{"compound": "CrCu5", "space_group": "Cmmm", "method": "MACE-MPA-0 (machine-learned potential)", "remark": "not the ground state; without LO-TO splitting", "top zone-centre optical mode [cm^-1]": 238}
{"compound": "HgInSe", "space_group": "P-6m2, No. 187", "method": "TPSS", "remark": "doubtful: the gap is so narrow that the bands may be inverted", "orientationally averaged effective hole mass (harmonic average) [m₀]": 0.285}
{"compound": "thiophosphoryl fluoride (PSF3)", "space_group": "Pmn21, No. 31", "system": "at a pressure of 0.5 GPa", "method": "rVV10", "remark": "without LO-TO splitting", "top zone-centre optical mode [cm^-1]": 891}
{"compound": "Mg3O4Sr", "space_group": "Cmmm, No. 65", "method": "PET-OMAD-S (machine-learned potential)", "mean atomic volume [Å3/atom]": 11.3}
{"compound": "TlGa3Al2Sb6", "space_group": "P3m1", "method": "GGA-PBEsol", "mean atomic volume [Å3/atom]": 30.0}
{"compound": "CsKTe", "space_group": "P4/nmm, No. 129", "method": "r²SCAN", "mean atomic volume [Å3/atom]": 47.9}
{"compound": "half-Heusler TiIrSb", "space_group": "F-43m", "system": "at 2 GPa", "method": "r²SCAN", "remark": "without LO-TO splitting", "top zone-centre optical mode [cm^-1]": 235}
{"compound": "L12 CrPd3", "method": "PET-OMat-S (machine-learned potential)", "remark": "not the ground state; without LO-TO splitting", "top zone-centre optical mode [cm^-1]": 215}